Computed values

Crystal	Space group	Case	Theory	Result
In2 Ir1 Y1	No. 63	Ir-193 Moessbauer spectrometry	DFT-r2SCAN	δ(Ir) relative to metallic Ir 0.28 mm/s
F1 La6 N5	No. 12	-	DFT-r2SCAN	C_abs/V of a small sphere in water (400–700 nm) 6.9 μm²/μm³; C_abs/V of a small sphere in water (700–1350 nm) 30 μm²/μm³
Ga8 Ir1 Rh2	No. 12	-	DFT-r2SCAN	E_f -0.40 eV per atom
Au1 Rh4 Sb3 Sr2	No. 115	-	DFT-r2SCAN	4d orbital population per Rh atom (occupied states) 8.6; occupied Rh 4d band centre relative to E_F -2.41 eV; 5d orbital population per Au atom (occupied states) 9.7; occupied Au 5d band centre relative to E_F -4.52 eV; 5s orbital population per Sb atom (occupied states) 1.6; occupied Sb 5s band centre relative to E_F -10.17 eV